First-principles data

Compound	Space group	Theory	Remark	Result
MgIn5	Cmmm	r2SCAN	elastically unstable	elastic constant (C44) -6.9 GPa; elastic constant (C55) 10.5 GPa; elastic constant (C66) 2.1 GPa
Th$_6$Sb$_3$AsP$_2$	C2/m	r²SCAN+rVV10	-	unscreened plasma energy of free electrons 2.57 eV; least unscreened plasma energy over polarisations 1.47 eV; lowest plasmon 15.64 eV; sunlight absorbed by an opaque piece 54 %; daylight through a 10 nm film 46 %; width of hyperbolic range 0.18 eV
SnCo$_2$La$_2$	C2/c	r2SCAN	-	elastic constant (C44) 32.6 GPa; elastic constant (C55) 32.7 GPa; elastic constant (C66) 30.1 GPa; elastic constant (C15) -4.8 GPa; elastic constant (C25) -1.3 GPa; elastic constant (C35) 0.8 GPa
C$_5$H$_{11}$MnNO$_6$	Cc	r²SCAN+U+rVV10	-	electrons per atom (filled shells, N 2p) 3.2; band centre from the valence band top (filled shells, N 2p) -7.84 eV; electrons per atom (filled shells, H 1s) 0.6; band centre from the valence band top (filled shells, H 1s) -6.45 eV; electrons per atom (filled shells, Mn 3d) 5.2; band centre from the valence band top (filled shells, Mn 3d) -2.05 eV